GeSi$_{2}$ [I$\bar{4}$m2, no. 119], biaxially strained by -2% in the (001) plane by DFT (r2SCAN) → volume 20 Å³ per atom
YTiNi$_{4}$Ga$_{2}$ [P$\bar{6}$m2, no. 187] by SevenNet-l3i5 (machine-learned potential) → Hill shear modulus 34.61 GPa, polycrystalline Young's modulus (Hill) 95.56 GPa, elastic stiffness c11 198.9 GPa, elastic stiffness c12 121.8 GPa, elastic stiffness c13 101.2 GPa, elastic stiffness c33 165.7 GPa
ZrPt$_{2}$S$_{2}$Se$_{4}$ [P3m1, no. 156] by rVV10 → K$_{0}$ 44 GPa
CdS [P3121] by DFT (r2SCAN) → computed band gap E$_{g}$ 1.1 eV; vs experiment: CdS (wurtzite, zincblende): band gap 2.42 eV (300 K, direct)
Si2GeSn [P3m1], at 1.5 GPa by GFN1-xTB (tight binding) → volume 24 Å³ per atom
Y$_{2}$PtAl [Amm2, no. 38] by hybrid DFT (HSE06) → volume 23 Å³ per atom
Zr$_{2}$TiNb$_{6}$ [Fmmm, no. 69], at p = 9 GPa by r2SCAN+D3(BJ) → electronic density of states near the Fermi level (within about 0.2 eV) 1.454 states/eV per atom
In$_{7}$AlSb$_{8}$ [F$\bar{4}$3m, no. 216] by DFT-PBEsol (remark: without LO-TO splitting) → maximum zone-center phonon frequency (no LO-TO splitting) 281 cm⁻¹
Cd$_{6}$STe$_{5}$ [P$\bar{3}$m1, no. 164] by r2SCAN+rVV10+SOC (remark: doubtful) → electronic density of states near the Fermi level (within about 0.4 eV) 0.312 states/eV per atom
PbAg$_{2}$SiS$_{3}$Se [P1, no. 1] by hybrid DFT (HSE06) → computed band gap E$_{g}$ 2.1 eV
Zn3PI3 [Pm], -2.4% uniaxial strain along [100] by DFT-PBEsol → E$_{strained}$ − E$_{unstrained}$ 3.269 meV per atom, stress along the uniaxial loading direction (positive for tension) -1.524 GPa
SnGeSi [Imm2] by optB88-vdW → volume 23 Å³ per atom
SrTeF$_{6}$ [Fm$\bar{3}$m, no. 225], with the lattice vectors of CaTeF$_{6}$ by DD-r2SCANH → computed smallest valence-to-conduction band gap at the same k-point 8.197 eV
Ba$_{3}$MoO$_{6}$ [R$\bar{3}$, no. 148] by r2SCAN+rVV10 → formation enthalpy -2.8 eV per atom
Nb$_{4}$VCrC$_{2}$N$_{4}$ [Cm, no. 8] by AM05 → formation enthalpy -0.9 eV per atom
tetragonal BaWO$_{4}$, biaxially strained by -3% in the (001) plane by DFT-PBEsol → static dielectric constant ε$_{0}$ 10; vs experiment: unstrained BaWO4 (scheelite, I41/a): static permittivity 8.1 (ceramic, microwave frequency)
K$_{2}$AuBrCl$_{3}$ [Amm2, no. 38] by DFT (r2SCAN) → formation enthalpy -1.4 eV per atom
Ir$_{3}$In [I4/mmm, no. 139] by r2SCAN+rVV10 → computed band gap E$_{g}$ 0.0 eV
Hf2Ti2N4SO [Amm2] by SevenNet-0 (machine-learned potential) → formation enthalpy -1.7 eV per atom
SrCaAuBi [F$\bar{4}$3m, no. 216] by rSCAN (remark: doubtful) → effective mass of electrons 0.31 m₀
AuPd [I4$_{1}$/amd, no. 141] by DFT (LDA) → volume 15 Å³ per atom
SrCaS$_{2}$ [R$\bar{3}$m, no. 166] by vdW-DF-cx → lowest zone-center optical phonon frequency (negative if imaginary) 133.0 cm⁻¹
SnSi2 [I41/amd] by SOGGA11 → formation enthalpy 0.1 eV per atom
Ni$_{5}$AuSn$_{6}$ [R$\bar{3}$, no. 148], at p = 8 GPa by DFT (r2SCAN) → electronic density of states near the Fermi level (within about 0.4 eV) 0.421 states/eV per atom